DFT results

Q: What does HSE06 give for a Ba-on-Hf substitution next to a F-on-O substitution (Ba_Hf–F_O) in monoclinic HfO2 (space group #14) (charge 0, spin 1/2, on the O site with 3 Hf at a mean 2.08 Å, about C1 symmetry, nucleus: F with 2 Hf at 2.06 to 2.19 Å and 1 Ba at 2.40 Å, part of the defect, 4.95 Å from the atom with the most spin) (remark: this charge is never the stable one; in a test radical the isotropic part was over 25% off the all-electron value)?
A: The principal ¹⁹F hyperfine value (smallest in size) is -1.05 MHz, the principal ¹⁹F hyperfine value (middle in size) is -1.37 MHz, the principal ¹⁹F hyperfine value (largest in size) is 2.39 MHz and the core-polarization part of the isotropic ¹⁹F hyperfine coupling is 0.02 MHz.

Task: estimate the HSE06 result for a F-on-O substitution next to an interstitial H atom (F_O–H_i) in MgO (charge +1, spin 1/2, about C3v symmetry, nucleus: F with 1 H at 1.98 Å and 3 Mg at 2.05 Å, part of the defect, 1.98 Å from the atom with the most spin) (remark: this charge is never the stable one; in a test radical the isotropic part was over 25% off the all-electron value).
Answer: principal ¹⁹F hyperfine value (smallest in size) 445 MHz, principal ¹⁹F hyperfine value (middle in size) 445 MHz, principal ¹⁹F hyperfine value (largest in size) 722 MHz and core-polarization part of the isotropic ¹⁹F hyperfine coupling -54.5 MHz